Calculated properties

As measured, undoped Al0.25Ga0.25In0.5P (alloy, F-43m) has a band gap of 2.25 eV (disordered alloy, at direct-indirect crossover composition). At the M11 level, arsenic at the phosphorus position (site 3 of 8) in In2GaAlP4 (Pm) (1 of 16 replaced) shows a computed largest gap near EF of 6.093 eV and a computed occupied-unoccupied gap of 6.093 eV.
According to HSE, FePtCu (Imm2) has a magnetization M of 1.23 μB per atom.
According to r²SCAN, copper at the manganese position in Cs2MnSnTe4 (P-1) (1 of 4 replaced) has a computed largest gap near EF of 0.761 eV and a computed occupied-unoccupied gap of 0.248 eV.
At the GGA-PBEsol level, magnesium at the zinc position (10-fold site) in ZrCu2Zn10 (P-1) (1 of 20 replaced) shows an energy of substitution of 0.54 eV.
According to LDA, Ge2SiN4 (R3m) (remark: doubtful: it includes the strain energy of another functional's geometry) has an E_f of -0.64 eV per atom.
At the LDA level, oxygen at the nitrogen position (site 2 of 4) in NbW4CN4 (P3m1) (1 of 16 replaced) shows a near-Fermi-level density of states (DOS, window half-width ≈ 0.4 eV) of 0.322 states/eV per atom.
At the r²SCAN level, the (110) surface of Ta2Co2AlSb (I-42d) (10.2 Å film) shows a surface energy of 2.51 J m-2.
At the r²SCAN level, a (100) film of Y4Ru3Ni (about 7 Å thick ({110} on the underlying cubic axes)) shows a near-Fermi-level density of states (DOS, window half-width ≈ 0.2 eV) of 0.966 states/eV per atom.
At the r²SCAN+D3(BJ)-ATM level, phosphorus at the sulfur position (site 3 of 3) in cadmium sulfide (CdS) (R3m) (1 of 12 replaced) shows an energy of substitution of 2.69 eV.
According to LDA, a (0001)-oriented film of FeCo4 (film thickness ~8 Å, {111}-oriented with respect to the parent cubic axes) has a magnetization M of 1.90 μB per atom.
At the r²SCAN+SOC level, niobium at the palladium position in delta-Pd2Al3 (P-3m1) (1 of 18 replaced) shows an energy of substitution of 3.71 eV.
At the HSE12s level, a (100)-oriented film of Zr2ZnAl (~11 Å thick ({110} of the parent tetragonal lattice), outermost Al replaced by Tl) shows an E_vac − EF of 3.98 eV.
At the GGA-PBEsol level, cadmium at the indium position (site 3 of 5) in In5GaP2Sb4 (P1) (1 of 10 replaced) shows a near-Fermi-level density of states (DOS, window half-width ≈ 0.4 eV) of 0.182 states/eV per atom.
At the PET-OMat-S (machine-learned potential) level, a neutral copper monovacancy in MgCu2In (P63/mmc) (32-atom supercell, referenced to the pure elements) shows a formation energy E_f of 0.55 eV.
According to HSE, Cs2KLi3Se3O12 (Imm2) has an average bond length from K to its 16 closest atoms of 3.423 Å.
At the LDA level, a neutral scandium monovacancy in ScZrBi (I4/mmm) (30 atoms/cell) shows a near-Fermi-level density of states (DOS, window half-width ≈ 0.4 eV) of 0.880 states/eV per atom.